Simulation summary

We ran PBEsol on HSE06 geometries on a pair made of a B atom occupying a Si lattice site and a C antisite on the Si site in 3C-SiC (3C polytype, charge 0, spin 1/2, about Cs symmetry, nucleus: C with 4 C at 1.57 to 1.68 Å, part of the defect, 1.57 Å from the atom with the most spin) and found that its isotropic HFCC for ¹³C is -16.9 MHz, its b(¹³C) (where A∥ = a + 2b) is 0.86 MHz and its Voronoi atomic spin population ρ is 0.001 electrons.
When a pair made of substitutional As and substitutional N in cubic diamond (C) (charge +1, spin 1/2, about Cs symmetry, nucleus: C with 3 C at 1.48 to 1.49 Å, with the most spin) is calculated with r2SCAN on HSE06 geometries (remark: in a test radical the isotropic part was over 25% off the all-electron value), the isotropic HFCC for ¹³C is 211 MHz and the b(¹³C) (where A∥ = a + 2b) is 74.5 MHz.